Computed values

formula & space group & case & theory & remark & result \\
\hline
aqueous [Mg(C4H4O6)(H2O)5] & - & octahedral, singlet, ligand bound by 1 carboxyl O, protonated at alcohol O ×2; ligand, in any protonation state: L-tartrate & ωB97M-V/SMD//B3LYP-D4 with no outer waters & - & HOMO energy level (E_HOMO) -9.786 eV; E_LUMO (possibly a diffuse state) 0.511 eV; implicit solvation energy -262.8 kJ/mol; μ 24.01 D \\
N₂/Co(0001) adsorption system & - & - & detailed balance with unit sticking on r²SCAN+rVV10//rev-vdW-DF2 & the same calculation in rev-vdW-DF2 missed its lab check on binding energies & log10 k_des (s⁻¹) at 200 °C 9.5; log10 k_des (s⁻¹) at 300 °C 10.5; log10 k_des (s⁻¹) at 400 °C 11.1 \\
MoS₂ (moly disulfide) & P6₃/mmc, hexagonal & cleavage along the (0001) plane, 2H polytype, cleavage across the 3.10 Å gap between adjacent S planes & optB88-vdW on rescaled r²SCAN+rVV10 geometries & not checked against measurements & relaxed cleavage energy (sum over both faces, 1×1 cell) 0.418 J/m²; ideal work of separation W_sep to create two unrelaxed surfaces 0.418 J/m²; maximum cohesive stress σ_max for rigid separation, estimated at the r2SCAN+rVV10 peak position 1.92 GPa \\
fluorosilicate glass (SiOF) with 7% F (modelled as Si36F8O68) & - & reaction Si-F + HCl → Si-Cl + HF of one molecule with one Si-F bond, at one 1.58 Å bond picked for a low transition state, with the attacked Si bonded to F at 1.58, O at 1.60, O at 1.61 and O at 1.61 Å, and the leaving F to 1 Si, at the transition state & r²SCAN+rVV10 & the glass is a bond-switching model & ν_imag (rest of the glass frozen) 427 cm^-1; distance of the departing fluorine atom from the attacked silicon atom 1.84 Å; d(Si–Cl) between the attacked atom and the Cl from the molecule 2.42 Å; distance of the transferred hydrogen atom from the molecule's chlorine atom 1.50 Å; distance between the leaving F and the transferred H 1.19 Å \\
free-standing (001) slab of polar orthorhombic (Pca21) ZrO₂ with 3 cation layers & - & P ∥ c, OH⁻(ads) on the P+ face and H⁺(ads) on the P− face, 1 of each per 27 Å² cell & r²SCAN+rVV10 & not checked against measurements; sensitive to the arrangement of H; the k-mesh can miss a band edge & bulk-referenced electron affinity (positive polarization face) 2.50 eV; E_vac − E_CBM(bulk) at the negative polar face 2.75 eV \\
InN (indium mononitride) & P6₃mc, hexagonal & 1/3[2-1-10](0001) slip, on the shuffle plane & PBEsol on r²SCAN geometries & not checked against measurements & unstable stacking fault energy γ_usf with in-plane relaxation also allowed 1365 mJ/m² \\
amorphous SiO₂ with 4.1 OH/nm² & - & tricarbonyl(1,3-cyclohexadiene)ruthenium adsorbed on a full inhibitor layer of bis(dimethylamino)dimethylsilane (bound by SiMe2(NMe2)2 + H* → SiC4H12N* + C2H7N; 2.1 per nm²), 10 Pa gas pressure, 1.45 nm² cell & transition-state theory on optB88-vdW//r²SCAN+rVV10 & not checked against measurements; one patch of a glass that a learned potential made; the slab has a lower form; with estimated vibrations & log10 of the equilibrium fractional coverage of the molecular (non-dissociated) precursor state at 250 °C, ignoring its reactions -5.5 \\
Al-substituted polar orthorhombic ZrO₂ with Al on 6.25% of cation sites, having compensating vacancies on 1.56% and uncompensated vacancies on 1.56% of its O sites & - & relaxed lattice parameters and positions (zero stress), one Zr₃₀Al₂O₆₂ SQS, no configurational averaging & DFT (r2SCAN) & not checked against measurements & tr(ε^S)/3 (static, relative) 27.4; mean electronic dielectric constant 5.14; ε_11^S (static, a = long axis) 21.7; constant-strain static dielectric constant, b-axis component 28.4; ε_c at fixed strain (static, polar axis) 32.1 \\
gaseous RuMeCl2 & - & name: dichloro(methyl)ruthenium & ωB97M-V//ωB97X-D3(BJ) & not checked against measurements & IP_vert 9.44 eV; electron affinity at the fixed neutral geometry 2.45 eV; adiabatic electron affinity E_ea 2.65 eV; anion VDE 2.76 eV \\
Al (aluminium) & Fm-3m, cubic & pair of nitrogen interstitials, supercell, N_sites = 108 & DFT (r2SCAN) & - & d(N–N) in the lowest-energy structure found 2.84 Å \\
CH3CH2C adsorbed on Si-terminated C54-TiSi2(111) & - & - & rev-vdW-DF2 & - & nearest surface Si distance from adsorbate C 1.89 Å; nearest surface Ti distance from adsorbate C 2.25 Å; longest C-C bond length in the adsorbate 1.55 Å; longest C-H bond length in the adsorbate 1.11 Å \\
gaseous AlMe2Ph & - & name: dimethyl(phenyl)aluminium & B2GP-PLYP-D3(BJ)//ωB97X-D3(BJ) & not checked against measurements & IP_vert 9.08 eV; adiabatic IE 8.65 eV; adiabatic electron affinity E_ea 0.09 eV; anion VDE 0.82 eV \\